Formula	Space group	Case	Method	Remark	Result
3C-SiC	-	carbon antisite on the silicon site neighboring a silicon vacancy (C(Si)–V(Si)), 3C polytype, charge -1, spin 3/2, about Cs symmetry, nucleus: C with 3 Si at 1.83 Å, 3.62 Å from the atom with the most spin	PBEsol on HSE06 geometries	-	¹³C Fermi contact term a 38.7 MHz; axial component b of the carbon-13 hyperfine tensor (A∥ = a + 2b) 14.5 MHz; local spin population from Voronoi analysis 0.515 electrons
C	Fd3̄m	substitutional cadmium atom (Cd(C)), charge 0, spin 1, about C3v symmetry, nucleus: C with 4 C at 1.52 to 1.54 Å, 3.68 Å from the atom with the most spin, mean of 6 alike	r2SCAN on HSE06 geometries	in a test radical the isotropic part was over 25% off the all-electron value	¹³C Fermi contact term a 3.83 MHz; axial component b of the carbon-13 hyperfine tensor (A∥ = a + 2b) 0.82 MHz
h-BN	-	carbon-for-nitrogen substitution neighboring interstitial hydrogen (C(N)–Hᵢ), at the measured lattice, charge -1, spin 1/2, about C3v symmetry, nucleus: C with 1 H at 1.29 Å and 3 B at 1.51 Å, part of the defect, 1.29 Å from the atom with the most spin	DD-PBE0 on HSE06 geometries	this charge is never the stable one	¹³C Fermi contact term a 96.8 MHz; axial component b of the carbon-13 hyperfine tensor (A∥ = a + 2b) 3.82 MHz; local spin population from Voronoi analysis 0.076 electrons